DFT results

CoPtCu5 (space group Cm), (010) surface, 3.9 Å film
functional: PBEsol
D(E) averaged from about 0.2 eV below to about 0.2 eV above EF: 0.759 states/eV per atom
spin polarization around the Fermi energy: -43.56 %
max. atomic spin moment ms: 1.837 μB